Calculated properties

Compound & Space group & Method & Calculated density [g/cm³] & Energy relative to competing phases [meV per atom] \\
\hline
PtHf2Se4S2 & P-3m1 & r2SCAN+D4 & 7.29 & 3 \\